DFT results

formula & space group & case & method & remark & isotropic ²⁷Al hyperfine coupling a [MHz] & axial ²⁷Al hyperfine coupling b (A∥ = a + 2b) [MHz] \\
\hline
wurtzite AlN & P6$_3$mc & defect pair of Y incorporated on the Al sublattice and Li incorporated on the Al sublattice, charge -1, spin 1/2, about Cs symmetry, nucleus: Al with 4 N at 1.84 to 1.91 Å, 4.67 Å from the atom with the most spin, mean of 2 alike & PBEsol on HSE06 geometries & the isotropic part lacks core polarization & 1.37 & 1.45 \\